Computed values

CaMgS₂ (calcium magnesium sulfide) in R3̄m, rhombohedral by r²SCAN+rVV10 => lattice thermal conductivity in its best direction at 300 K by the Boltzmann equation in r2SCAN 12.04 W/(m K)
Al₁₀Si₂O₁₉ in Pm, monoclinic by r²SCAN+rVV10 => lattice thermal conductivity in its best direction at 300 K by the Boltzmann equation in r2SCAN 33.71 W/(m K)
Mn₂V₃O₈ (manganese vanadium oxide) in P6₃mc, hexagonal, temperature: 300 by r²SCAN+rVV10 (remark: without scattering by spins) => lattice thermal conductivity in its best direction at 300 K by the Boltzmann equation in r2SCAN 5.94 W/(m K), mean lattice thermal conductivity with one isotope of each element at 300 K by the Boltzmann equation in r2SCAN 5.63 W/(m K), lattice thermal conductivity along a at 300 K by the Boltzmann equation in r2SCAN 5.94 W/(m K), lattice thermal conductivity along b at 300 K by the Boltzmann equation in r2SCAN 5.94 W/(m K), lattice thermal conductivity along c at 300 K by the Boltzmann equation in r2SCAN 4.93 W/(m K)
In2AsP in I-42d by r²SCAN+rVV10 => lattice thermal conductivity in its best direction at 300 K by the Boltzmann equation in r2SCAN 35.56 W/(m K)
CaB₂C₂ in I4/mcm, tetragonal by DFT-r2SCAN => lattice thermal conductivity in its best direction at 300 K by the Boltzmann equation in r2SCAN 44.67 W/(m K)
MgHg₂ZnSe₄ (magnesium mercury zinc selenide) in I4̄, tetragonal, temperature: 300 by DFT-r2SCAN => lattice thermal conductivity in its best direction at 300 K by the Boltzmann equation in r2SCAN 0.80 W/(m K), mean lattice thermal conductivity with one isotope of each element at 300 K by the Boltzmann equation in r2SCAN 0.80 W/(m K), share of the heat-carrying phonons' scattering that is by four-phonon collisions at 300 K by the Boltzmann equation in r2SCAN 35.7 %, free path beyond which half of the heat is carried at 300 K by the Boltzmann equation in r2SCAN 42.3 nm, lattice thermal conductivity along a at 300 K by the Boltzmann equation in r2SCAN 0.78 W/(m K), lattice thermal conductivity along b at 300 K by the Boltzmann equation in r2SCAN 0.78 W/(m K)
CuMg₂InS₄ (copper magnesium indium sulfide) in I4̄2m, tetragonal by r²SCAN+rVV10 => lattice thermal conductivity in its best direction at 300 K by the Boltzmann equation in r2SCAN 9.37 W/(m K)
SrIn₂O₄ (strontium indate) in Pnma, orthorhombic by DFT-r2SCAN => lattice thermal conductivity in its best direction at 300 K by the Boltzmann equation in r2SCAN 10.53 W/(m K)
Sr₂LuBiO₆ (strontium lutetium bismuth oxide) in P2₁/c, monoclinic by DFT-r2SCAN => lattice thermal conductivity in its best direction at 300 K by the Boltzmann equation in r2SCAN 3.98 W/(m K)
BiNbO₄ (bismuth niobate) in Pnna, orthorhombic by DFT-r2SCAN => lattice thermal conductivity in its best direction at 300 K by the Boltzmann equation in r2SCAN 3.09 W/(m K), rise in the lattice thermal conductivity in r2SCAN at 300 K with one isotope of each element 0.18 %
BaB2S4 in Cc by r²SCAN+rVV10 => lattice thermal conductivity in its best direction at 300 K by the Boltzmann equation in r2SCAN 2.78 W/(m K)
GaSiO₃ in P3̄1m, trigonal by DFT-r2SCAN => lattice thermal conductivity in its best direction at 300 K by the Boltzmann equation in r2SCAN 29.23 W/(m K)
CdAsP in I2₁2₁2₁, orthorhombic by DFT-r2SCAN => lattice thermal conductivity in its best direction at 300 K by the Boltzmann equation in r2SCAN 5.55 W/(m K)
SrCa(O₂)₂ in C2, monoclinic by r²SCAN+rVV10 => lattice thermal conductivity in its best direction at 300 K by the Boltzmann equation in r2SCAN 6.07 W/(m K)
SrCu₂GeS₄ in P3₂21, trigonal by r²SCAN+rVV10 => lattice thermal conductivity in its best direction at 300 K by the Boltzmann equation in r2SCAN 1.96 W/(m K)
Al₄SnSb₂Te in I4̄2m, tetragonal by r²SCAN+rVV10 => lattice thermal conductivity in its best direction at 300 K by the Boltzmann equation in r2SCAN 28.18 W/(m K)
HgCdPCl in Pmma, orthorhombic by r²SCAN+rVV10 => lattice thermal conductivity in its best direction at 300 K by the Boltzmann equation in r2SCAN 2.18 W/(m K)
Ho₃GaTe₂ (holmium gallium telluride) in C2/m, monoclinic, temperature: 300 by r²SCAN+rVV10 (remark: without scattering by electrons; metallic, and in good metals electrons carry most of the heat; the lattice part leaves out scattering by electrons, so may be too high) => lattice thermal conductivity in its best direction at 300 K by the Boltzmann equation in r2SCAN 10.25 W/(m K), mean lattice thermal conductivity with one isotope of each element at 300 K by the Boltzmann equation in r2SCAN 9.54 W/(m K), lattice thermal conductivity along a at 300 K by the Boltzmann equation in r2SCAN 10.19 W/(m K), lattice thermal conductivity along b at 300 K by the Boltzmann equation in r2SCAN 8.78 W/(m K), lattice thermal conductivity along c at 300 K by the Boltzmann equation in r2SCAN 9.61 W/(m K)
chalcopyrite BeSiP₂ by DFT-r2SCAN => lattice thermal conductivity in its best direction at 300 K by the Boltzmann equation in r2SCAN 131.07 W/(m K)
ZnInAsTe in R3m, rhombohedral by r²SCAN+rVV10 => lattice thermal conductivity in its best direction at 300 K by the Boltzmann equation in r2SCAN 13.20 W/(m K)
Cd₂SeS in I4̄2d, tetragonal, temperature: 300 by DFT-r2SCAN => lattice thermal conductivity in its best direction at 300 K by the Boltzmann equation in r2SCAN 7.75 W/(m K), mean lattice thermal conductivity with one isotope of each element at 300 K by the Boltzmann equation in r2SCAN 7.89 W/(m K), share of the heat-carrying phonons' scattering that is by four-phonon collisions at 300 K by the Boltzmann equation in r2SCAN 36.8 %, free path beyond which half of the heat is carried at 300 K by the Boltzmann equation in r2SCAN 229.0 nm, lattice thermal conductivity along a at 300 K by the Boltzmann equation in r2SCAN 7.73 W/(m K), lattice thermal conductivity along b at 300 K by the Boltzmann equation in r2SCAN 7.73 W/(m K)
LuTiTaO6 in P21/c by DFT-r2SCAN => lattice thermal conductivity in its best direction at 300 K by the Boltzmann equation in r2SCAN 4.28 W/(m K)
Hf₃SiO₈ in P4̄3m, cubic by DFT-r2SCAN => lattice thermal conductivity in its best direction at 300 K by the Boltzmann equation in r2SCAN 6.52 W/(m K)
CuInSnSe₄ (copper indium tin selenide) in I4̄, tetragonal by r²SCAN+rVV10 => lattice thermal conductivity in its best direction at 300 K by the Boltzmann equation in r2SCAN 4.81 W/(m K)
Mg₂HgS₃ (magnesium mercury sulfide) in Cmc2₁, orthorhombic, temperature: 300 by DFT-r2SCAN => lattice thermal conductivity in its best direction at 300 K by the Boltzmann equation in r2SCAN 3.11 W/(m K), mean lattice thermal conductivity with one isotope of each element at 300 K by the Boltzmann equation in r2SCAN 2.36 W/(m K), share of the heat-carrying phonons' scattering that is by four-phonon collisions at 300 K by the Boltzmann equation in r2SCAN 26.0 %, free path beyond which half of the heat is carried at 300 K by the Boltzmann equation in r2SCAN 12.1 nm, lattice thermal conductivity along a at 300 K by the Boltzmann equation in r2SCAN 1.82 W/(m K), lattice thermal conductivity along b at 300 K by the Boltzmann equation in r2SCAN 2.00 W/(m K)
Cd₂GeSiP₄ in I4̄, tetragonal by DFT-r2SCAN => lattice thermal conductivity in its best direction at 300 K by the Boltzmann equation in r2SCAN 13.32 W/(m K)
Cd4ZnSe5 in I-4, temperature: 300 by DFT-r2SCAN => lattice thermal conductivity in its best direction at 300 K by the Boltzmann equation in r2SCAN 5.72 W/(m K), mean lattice thermal conductivity with one isotope of each element at 300 K by the Boltzmann equation in r2SCAN 5.41 W/(m K), share of the heat-carrying phonons' scattering that is by four-phonon collisions at 300 K by the Boltzmann equation in r2SCAN 21.3 %, free path beyond which half of the heat is carried at 300 K by the Boltzmann equation in r2SCAN 185.1 nm, lattice thermal conductivity along a at 300 K by the Boltzmann equation in r2SCAN 5.72 W/(m K), lattice thermal conductivity along b at 300 K by the Boltzmann equation in r2SCAN 5.72 W/(m K)
CeHf3O8 in P-1 by DFT-r2SCAN => lattice thermal conductivity in its best direction at 300 K by the Boltzmann equation in r2SCAN 3.74 W/(m K)
3R-copper indium oxide by DFT-r2SCAN => lattice thermal conductivity in its best direction at 300 K by the Boltzmann equation in r2SCAN 37.55 W/(m K)
SrZn₂O₃ (strontium zinc oxide) in Immm, orthorhombic by DFT-r2SCAN => lattice thermal conductivity in its best direction at 300 K by the Boltzmann equation in r2SCAN 5.00 W/(m K)
Cu₂InS₃ (copper indium sulfide) in Cc, monoclinic, temperature: 300 by r²SCAN+rVV10 (remark: without scattering by electrons; metallic, and in good metals electrons carry most of the heat; the lattice part leaves out scattering by electrons, so may be too high) => lattice thermal conductivity in its best direction at 300 K by the Boltzmann equation in r2SCAN 13.35 W/(m K), mean lattice thermal conductivity with one isotope of each element at 300 K by the Boltzmann equation in r2SCAN 12.75 W/(m K), lattice thermal conductivity along a at 300 K by the Boltzmann equation in r2SCAN 13.17 W/(m K), lattice thermal conductivity along b at 300 K by the Boltzmann equation in r2SCAN 11.99 W/(m K), lattice thermal conductivity along c at 300 K by the Boltzmann equation in r2SCAN 12.98 W/(m K)
AlAsO₄ (aluminum arsenate) in P3₁21, trigonal by r²SCAN+rVV10 => lattice thermal conductivity in its best direction at 300 K by the Boltzmann equation in r2SCAN 8.06 W/(m K), rise in the lattice thermal conductivity in r2SCAN with dispersion forces at 300 K with one isotope of each element 0.04 %